Calculated properties

With r²SCAN, we obtain for substitutional Se on the Ge site at the Lomer dislocation core in Ge [Fd-3m] (Burgers vector 1/2⟨110⟩, line along ⟨110⟩, glide plane (001), core structure: 5/7 ring, one defect per 16.1 Å of line) (remark: this method missed its lab check in Si; may be much too strong, as the cell's other dislocations add to the shear; the clean dislocation would itself be charged; the crystal between the cell's cores is strongly sheared) a segregation energy to the dislocation for charge state +2, sign chosen so that positive means attraction of 0.67 eV.
Calculations on a C atom (bonded to 3 H and C; one of 3 alike) of intact adsorbed dicobalt hexacarbonyl tert-butylacetylene on hydroxylated monoclinic HfO2(-111), with 2.3 terminal OH and 2.3 bridging OH per nm² (coverage 0.76 per nm²) with r²SCAN on r²SCAN+rVV10 geometries yield a Bader charge on C in the ground state of 0.07 e and a range of initial-state C 1s core-level shifts among like atoms (max − min) of 0.09 eV.
With r²SCAN+rVV10, we obtain for the band of the antisymmetric Si-N stretch of NH bonded to two Si (2 modes per cell) at the reacting site before the step N-H* + MoCl5 → N-MoCl4* + HCl on β-Si3N4(0001) (NH2: 6.0 nm⁻², NH: 6.0 nm⁻²) (cell covering 1.5 square nanometres) an average interatomic distance in the bonds that stretch of 1.709 Å and a longitudinal interatomic force constant (Cartesian IFC) of the bond of 20.4 eV/Å².
With harmonic transition-state theory on RPBE//rev-vdW-DF2, we obtain for on-surface decomposition Co(CH3CH(CH3)NC(CH3)NC(CH3)CH3)* → Co* + CH3CH(CH3)NC(CH3)NC(CH3)CH3* over Co/Si-terminated CoSi(100) (remark: the path may rise further; only an estimate, as no saddle converged) a log10 kf(200 °C) in s⁻¹ of 2.5, a log10 kf(300 °C) in s⁻¹ of 4.3, a log10 kf(400 °C) in s⁻¹ of 5.6 and a log10(k_rev/s⁻¹) at 300 °C, per site at unit coverages of 9.8.
With PBEsol ΔSCF on HSE06 geometries, we obtain for a Si atom (bonded to 1 P at 2.26 Å and 3 Si at 2.36 to 2.39 Å; bonded to the added P; 2.1 Å into the Si from the interface) at a Si dangling bond (backed by three Si, a centre of the Pb family) with P in place of the Si (charge 0; 0.9 Å into the Si from the interface) in a stack of Si(001) with an overlayer of Si4O5N2 (remark: atoms' shifts narrowly missed their lab check; one small model of the interface; the frozen core made Si's shifts 12% too large in test molecules) a change in the same atom's Si 2p binding energy on introducing the defect of 0.40 eV, an initial-state term of ΔEB(Si 2p) relative to the same atom in the defect-free model of 0.39 eV and a final-state contribution to the Si 2p core-level shift relative to the same atom without the defect of 0.01 eV.
Calculations on an added N atom (bonded to 1 H at 1.02 Å, 1 Zn at 1.96 Å and 2 Hf at 2.12 to 2.19 Å; at the interface) at an O vacancy with added NH (charge 0; 0.1 Å into the amorphous In3GaZn2O8 from the interface) in a stack of bilayer of a-HfO2 on top of a-In3GaZn2O8 with HSE06 (remark: one small model of the interface; a lower structure may be missing) yield a q_N (IAO, ground state) of -1.10 e.
With CCSD(T)//ωB97X-D3(BJ), we obtain for the gas-phase ligand-exchange reaction Rh(CH2CHCH2)(CO)2 + Ga(CH3)3 → Rh(CH3)(CO)2 + Ga(CH2CHCH2)(CH3)2 (remark: not checked against measurements) a molar reaction enthalpy ΔrH at T = 298 K of 168.3 kJ mol⁻¹.
With RPBE//rev-vdW-DF2, we obtain for the reaction Rh(CH2CHCH2)(CO)2* → Rh(CH2CCH2)(CO)2* + H* on Si-terminated MnP-type RhSi(011) (axes b < a < c) precovered with 7.6 I per nm² (1.58 nm² of surface per periodic cell) (remark: it binds differently on the clean surface) a transition-state destabilisation relative to the clean surface, both energies referenced to the gas (positive = less stable) of 2.91 eV.